DFT results

formula & space group & system & theory & result \\
\hline
BaCa₃ & #225 & - & GGA-PBE & VRH shear modulus G 8.77 GPa; isotropic Young's modulus in the Voigt–Reuss–Hill (VRH) scheme 22.37 GPa; C11 21.68 GPa; C12 14.15 GPa; C44 15.27 GPa; ν_VRH 0.276 \\
Nb₂TiVO₈ & #8 & -0.75% uniaxial strain parallel to [010] & GGA-PBEsol & length of lattice vector a 12.29 Å; b-axis lattice constant 3.870 Å; c 6.591 Å; crystal density 4.566 g/cm3; nearest-neighbor distance averaged over all atoms 1.890 Å; minimum first-shell coordination distance d_min of V 1.853 Å \\
Mn3PtNi8 & P4/mmm & +1.2% biaxial strain in the (001) plane & GGA-PBE & net magnetic moment μ 1.23 μB/atom \\
Cs₂SiF₆ & #225 & pressurized to 10 GPa & HSE06@PBE & calculated bandgap 10.45 eV \\